greenockite (cadmium monosulfide) by GW (G0W0 from PBE) → calculated bandgap 1.8 eV; vs measured: band gap 2.5 eV (wurtzite, bulk)